| Formula | Symmetry | Theory | Reflectance (450 nm) [%] | Reflectance (550 nm) [%] | Reflectance (633 nm) [%] | Reflectance (650 nm) [%] |
|---|---|---|---|---|---|---|
| CaIn2Ga4 | Cmcm | r2SCAN meta-GGA | 67 | 68 | 67 | 66 |
| SrCaMgAg | F-43m | r2SCAN meta-GGA | 54 | 47 | 49 | 49 |
| Ca3LaSe4 | Cmmm | r²SCAN+rVV10 | 15 | 11 | 8 | 8 |
| V2MoRh | Cmcm | r2SCAN meta-GGA | 61 | 65 | 66 | 66 |
| Ni8Ga2P | Immm | r2SCAN meta-GGA | 50 | 56 | 60 | 61 |
| MgIrSn4 | I4/mcm | r2SCAN meta-GGA | 58 | 60 | 61 | 61 |
| LaAu2Zn | Pnma | r2SCAN meta-GGA | 51 | 58 | 60 | 61 |
| AgCuSe4 | P2/c | r2SCAN meta-GGA | 39 | 38 | 33 | 33 |
| TbPt2Ge2 | P4/nmm | r2SCAN meta-GGA | 39 | 45 | 55 | 56 |
| Ca3Au2Ga9 | Immm | r2SCAN meta-GGA | 66 | 64 | 64 | 64 |
| Sc3Mg7 | C2/m | r2SCAN meta-GGA | 60 | 60 | 62 | 62 |
| Sr10Al4Si6O | Immm | r2SCAN meta-GGA | 39 | 41 | 41 | 40 |
| Y5Sc3S8 | R-3m | r2SCAN meta-GGA | 35 | 73 | 83 | 85 |
| Sr2Pt2Zn | C2/c | r2SCAN meta-GGA | 42 | 47 | 49 | 49 |
| YSc4Mg | P4/mmm | r2SCAN meta-GGA | 48 | 55 | 56 | 55 |
| TaMo3 | Immm | r2SCAN meta-GGA | 59 | 58 | 58 | 59 |
| Mn2CoInN | P4/mmm | r2SCAN meta-GGA | 44 | 46 | 48 | 49 |
| Ba2Pd5P | I4mm | r2SCAN meta-GGA | 39 | 45 | 46 | 47 |
| In5SnBi | P4/mmm | r2SCAN meta-GGA | 81 | 84 | 84 | 84 |
| NiCu5Zn2 | Pbam | r2SCAN meta-GGA | 61 | 71 | 73 | 73 |
| Ca4AgZn3 | R-3m | r2SCAN meta-GGA | 48 | 45 | 51 | 60 |
| YAu4Bi | F-43m | r2SCAN meta-GGA | 54 | 61 | 61 | 60 |
| Cs2RbCdF6 | Fm-3m | r2SCAN meta-GGA | 0.0 | 16 | 8 | 6 |
| TaW2Mo | F-43m | r2SCAN meta-GGA | 52 | 52 | 58 | 60 |